- tetragonal Hg1 Na2 S4 Si1 (space group I4̄, No. 82): r²SCAN magnetization M 0.00 μ_B/atom
- tetragonal Cs2 F6 K1 Nb1 (space group I4/mmm, No. 139): HSE06 theoretical band gap Eg 2.20 eV
- trigonal Mo3 Se10 Te2 V3 (space group P31m, No. 157): r²SCAN theoretical band gap Eg 0.00 eV
- trigonal Ag2 S3 Ti1 (space group P31m, No. 157): r2SCAN+rVV10 K0 79 GPa
- 3C-SiC (space group F4̄3m, No. 216): RPA on RPBE's orbitals, for r2SCAN's lowest face surface energy in the random phase approximation 3.34 J m⁻²
- orthorhombic La1 Lu1 O6 Te1 (space group P2₁2₁2₁, No. 19): r²SCAN E_form -2.75 eV/atom
- monoclinic As1 O5 Sb1 (space group C2, No. 5): HSE06 theoretical band gap Eg 2.41 eV
- monoclinic Mo8 Ru1 S15 (space group Cm, No. 8): r2SCAN+rVV10 density 5.30 g/cm^3, energy above the convex hull of competing phases 126 meV per atom, crystal binding energy relative to isolated atoms 5.01 eV/atom